Simulation summary

crystal, space group, case, theory, result
CoCu₃Y₄, No. 25, "Ni(Co) defect, on 1 of 4 sublattice sites", HSEsol, "near-Fermi-level density of states (DOS, window half-width ≈ 0.4 eV) 0.563 states/eV per atom"
CoMn₅, No. 65, -, SevenNet-l3i5 (machine-learned potential), bulk modulus B 308 GPa